Simulation summary

Q: What does DFT-HSE06 give for Re incorporated on the Si sublattice (Re_{Si}) in 4H-SiC (4H polytype, charge +1, spin 1, on the quasi-cubic site of Si, about C3v symmetry, nucleus: C with 4 Si at 1.87 to 1.89 Å, 4.38 Å from the atom with the most spin, mean of 6 alike)?
A: The isotropic ¹³C hyperfine coupling a is 1.29 MHz, the axial ¹³C hyperfine coupling b (A∥ = a + 2b) is 0.37 MHz, the net spin on the atom (in its Voronoi cell) is 0.004 electrons and the net p spin on the atom (in its PAW sphere) is 0.002 electrons.

Task: estimate the DD-PBE0 on HSE06 geometries result for a Ge-vacancy complex (Ge_{C}–V_{C}) in cubic diamond (C) (charge 0, spin 1, about D3d symmetry, nucleus: C with 4 C at 1.51 to 1.56 Å, 1.51 Å from the atom with the most spin, mean of 12 alike).
Answer: isotropic ¹³C hyperfine coupling a -3.27 MHz, axial ¹³C hyperfine coupling b (A∥ = a + 2b) 0.82 MHz and net spin on the atom (in its Voronoi cell) 0.007 electrons

Task: estimate the DFT-HSE06 result for C incorporated on the O sublattice neighboring Si incorporated on the Ga sublattice (C_{O}–Si_{Ga}) in monoclinic Ga₂O₃ (charge 0, spin 1/2, on the Ga site with 4 O at a mean 1.84 Å and the O site with 3 Ga at a mean 1.87 Å, about C1 symmetry, nucleus: C with 1 Si at 1.77 Å and 2 Ga at 1.89 to 1.94 Å, part of the defect and with the most spin).
Answer: isotropic ¹³C hyperfine coupling a 76.3 MHz, axial ¹³C hyperfine coupling b (A∥ = a + 2b) 69.5 MHz, net spin on the atom (in its Voronoi cell) 0.798 electrons, net s spin on the atom (in its PAW sphere) 0.024 electrons and net p spin on the atom (in its PAW sphere) 0.391 electrons

Q: What does DD-PBE0 on HSE06 geometries give for C incorporated on the O sublattice neighboring La incorporated on the Hf sublattice (C_{O}–La_{Hf}) in HfZrO₄ (Pc) (polar orthorhombic phase, Hf and Zr in alternate (001) planes, charge 0, spin 1/2, on the O site with 2 Hf and 2 Zr at a mean 2.19 Å, about C1 symmetry, nucleus: C with 1 O at 1.40 Å, 2 Zr at 2.15 to 2.59 Å, 1 Hf at 2.17 Å and 1 La at 2.58 Å, part of the defect and with the most spin) (remark: this charge is never the stable one)?
A: The isotropic ¹³C hyperfine coupling a is 33.9 MHz, the axial ¹³C hyperfine coupling b (A∥ = a + 2b) is 54.7 MHz and the net spin on the atom (in its Voronoi cell) is 0.587 electrons.

Task: estimate the DFT-HSE06 result for C on O's site next to Mg on Hf's site in monoclinic HfO2 (P21/c) (charge +1, spin 1/2, on the O site with 3 Hf at a mean 2.08 Å, about C1 symmetry, nucleus: C with 2 O at 1.41 to 1.43 Å, 1 Mg at 2.16 Å and 2 Hf at 2.40 to 2.66 Å, part of the defect and with the most spin).
Answer: isotropic ¹³C hyperfine coupling a 87.7 MHz, axial ¹³C hyperfine coupling b (A∥ = a + 2b) 68.0 MHz, net spin on the atom (in its Voronoi cell) 0.598 electrons, net s spin on the atom (in its PAW sphere) 0.024 electrons and net p spin on the atom (in its PAW sphere) 0.337 electrons

Q: What does DFT-HSE06 give for C incorporated on the O sublattice neighboring Ca incorporated on the Al sublattice (C_{O}–Ca_{Al}) in α-Al₂O₃ (R3̄c) (charge -1, spin 1, about C1 symmetry, nucleus: C with 3 Al at 1.91 to 2.08 Å and 1 Ca at 2.34 Å, part of the defect and with the most spin)?
A: The isotropic ¹³C hyperfine coupling a is 25.3 MHz, the axial ¹³C hyperfine coupling b (A∥ = a + 2b) is -35.6 MHz, the net spin on the atom (in its Voronoi cell) is 1.497 electrons, the net s spin on the atom (in its PAW sphere) is 0.034 electrons and the net p spin on the atom (in its PAW sphere) is 0.775 electrons.

Q: What does PBEsol on HSE06 geometries give for C incorporated on the P sublattice neighboring Cd incorporated on the In sublattice (C_{P}–Cd_{In}) in ZB InP (charge -1, spin 1/2, about C3v symmetry, nucleus: C with 3 In at 2.23 Å, part of the defect and with the most spin)?
A: The isotropic ¹³C hyperfine coupling a is 54.3 MHz, the axial ¹³C hyperfine coupling b (A∥ = a + 2b) is 37.1 MHz and the net spin on the atom (in its Voronoi cell) is 0.492 electrons.

Q: What does DFT-HSE06 give for B incorporated on the Al sublattice neighboring C incorporated on the N sublattice (B_{Al}–C_{N}) in wurtzite AlN (charge 0, spin 1/2, about C1 symmetry, nucleus: C with 1 B at 1.65 Å and 3 Al at 2.00 to 2.10 Å, part of the defect and with the most spin)?
A: The isotropic ¹³C hyperfine coupling a is 33.7 MHz, the axial ¹³C hyperfine coupling b (A∥ = a + 2b) is 55.7 MHz, the net spin on the atom (in its Voronoi cell) is 0.621 electrons, the net s spin on the atom (in its PAW sphere) is 0.016 electrons and the net p spin on the atom (in its PAW sphere) is 0.312 electrons.